Computed values

| formula | case | theory | remark | C_Q(⁶⁷Zn) [MHz] |
|---|---|---|---|---|
| amorphous mixed oxide of indium, gallium and zinc in the atomic proportions 1:1:4 | Zn atom (bonded to 5 O at 1.95 to 2.38 Å), defect-free, quenched sample 3 | LAK on r2SCAN geometries | such values missed their lab check; a learned potential made the glass | 22.9 |
| amorphous InGaZnO4 (cooled at 3 K/ps) | Zn atom (bonded to 5 O at 1.97 to 2.28 Å), defect-free, quenched sample 3 | HSE06 on r2SCAN geometries | such values missed their lab check; a learned potential made the glass | 18.6 |
| amorphous mixed oxide of indium, gallium and zinc in the atomic proportions 1:1:2 | Zn atom (bonded to 5 O at 1.93 to 2.32 Å), defect-free, quenched sample 6 | LAK on r2SCAN geometries | such values missed their lab check; a learned potential made the glass | -23.5 |
| amorphous mixed oxide of indium, gallium and zinc in the atomic proportions 3:1:2 | Zn atom (bonded to 5 O at 1.94 to 2.29 Å), defect-free, quenched sample 7 | LAK on r2SCAN geometries | such values missed their lab check; a learned potential made the glass | 15.8 |
| amorphous mixed oxide of indium, gallium and zinc in the atomic proportions 5:1:6 | Zn atom (bonded to 4 O; 3.92 Å from the defect) at an O vacancy holding one H (charge -1; as H on metal; the missing O was bonded to 1 In, 1 Ga and 1 Zn; nearest metals In at 1.7 Å, In at 2.0 Å, In at 2.3 Å, Zn at 2.3 Å and Zn at 3.7 Å) | LAK on r2SCAN geometries | such values missed their lab check; a learned potential made the glass; the structure isn't a minimum in HSE06; metals trap two of the electrons, and in HSE06 such forms are almost never as stable as charge +1 | -18.7 |
| amorphous mixed oxide of indium, gallium and zinc in the atomic proportions 4:2:3 | Zn atom (bonded to 5 O; 3.16 Å from the defect) at interstitial H (charge -1; as H on metal; nearest metals In at 1.8 Å, In at 2.1 Å, Zn at 2.5 Å, Ga at 2.5 Å and Zn at 3.2 Å) | LAK on r2SCAN geometries | such values missed their lab check; a learned potential made the glass; usually not the lowest form at this charge | -14.0 |
| amorphous InZnO_x (In/Zn = 1/3) | Zn atom (bonded to 4 O; 3.64 Å from the defect) at an O vacancy holding one H (charge +1; as H on metal; the missing O was bonded to 1 In and 3 Zn; nearest metals Zn at 1.9 Å, Zn at 2.0 Å, In at 2.3 Å, Zn at 2.4 Å and Zn at 3.1 Å) | LAK on r2SCAN geometries | such values missed their lab check; a learned potential made the glass | 18.6 |
| amorphous mixed oxide of indium, gallium and zinc in the atomic proportions 1:3:6 | Zn atom (bonded to 4 O at 1.90 to 2.08 Å), defect-free, quenched sample 3 | HSE06 on r2SCAN geometries | such values missed their lab check; a learned potential made the glass | -17.0 |